DFT results

rhombohedral CsIrO$_8$P$_2$ in R$\bar{3}$ / r²SCAN / local magnetic moment on Ir 0.76 μB
Sr5Ca3CoFe7O24 in Cm / r2SCAN+U / average net Bader charge per Sr atom 1.62 e / average net Bader charge per Ca atom 1.64 e / average net Bader charge per Co atom 1.77 e / average net Bader charge per Fe atom 1.97 e / average net Bader charge per O atom -1.19 e
KFe3(SeO4)2(OH)6 in R-3m / r2SCAN+U / spin splitting between the valence band edges 0.50 eV / opposite-spin conduction band edge above the CBM 0.15 eV
orthorhombic GeHfNb$_2$ in Cmcm / r²SCAN / 5d-projected electron count per Hf site in the occupied bands 3.0 / normalized first moment of the occupied Hf 5d projected density of states about E$_F$ -2.14 eV / 4d-projected electron count per Nb site in the occupied bands 4.3 / normalized first moment of the occupied Nb 4d projected density of states about E$_F$ -1.96 eV / 4s-projected electron count per Ge site in the occupied bands 1.3 / normalized first moment of the occupied Ge 4s projected density of states about E$_F$ -9.34 eV
rhombohedral La$_8$P$_3$STe$_4$ in R$\bar{3}$m / r2SCAN+rVV10 / La 5d PDOS at E$_F$ (states/eV/La atom) 0.60 / La 4f PDOS at E$_F$ (states/eV/La atom) 0.093 / P 3p PDOS at E$_F$ (states/eV/P atom) 0.054 / Te 5s PDOS at E$_F$ (states/eV/Te atom) 0.002 / Te 5p PDOS at E$_F$ (states/eV/Te atom) 0.069 / S 3p PDOS at E$_F$ (states/eV/S atom) 0.033
BaTa2F12 in P1 / r²SCAN / Ta–F nearest-neighbor distance 1.86 Å / Ba–F nearest-neighbor distance 2.67 Å
MgRu2Ge2 in P4/mbm / r²SCAN / rigidity modulus 56.8 GPa / Young's modulus E 154 GPa / Poisson ratio (ν) 0.35 / D$_{calc}$ 8.31 g/cm3 / inverse volume compressibility 176 GPa / A$_U$ 2.5
tetragonal Al$_2$Ir$_2$La in I4/mmm / r²SCAN / C$_{11}$ 214 GPa / C$_{12}$ 99.2 GPa / C$_{13}$ 73.4 GPa / C$_{33}$ 172 GPa / C$_{44}$ 52.5 GPa / C$_{66}$ 82.9 GPa
CaMg2Cu4 in I4/mmm / r²SCAN / ħω_p (intraband, unscreened) 5.86 eV / lowest of the three principal unscreened plasma energies 5.57 eV / lowest-energy plasmon 11.58 eV / LSPR quality factor −ε′/ε″ (λ = 633 nm) 1.8 / solar absorptance α$_s$ (opaque) 24 % / visible light transmittance of a 10 nm film 37 %
rhombohedral AlAu$_2$Bi in R$\bar{3}$m / r²SCAN / Bi quadrupolar coupling constant C$_Q$ (absolute value) 285 MHz / highest nuclear quadrupole resonance frequency of bismuth 47.5 MHz
tetragonal Cl$_4$Rb$_2$Se in I4/mmm / HSE06 / calculated direct band gap 3.43 eV / calculated E$_{gap}$ with SO coupling 3.37 eV
orthorhombic MoV in Cmmm / r²SCAN / imaginary dielectric function ε$_2$ (interband only) at 0.5 eV 55 / imaginary dielectric function ε$_2$ (interband only) at 0.75 eV 42 / imaginary dielectric function ε$_2$ (interband only) at 1 eV 33 / imaginary dielectric function ε$_2$ (interband only) at 1.25 eV 35 / imaginary dielectric function ε$_2$ (interband only) at 1.5 eV 35 / imaginary dielectric function ε$_2$ (interband only) at 2 eV 26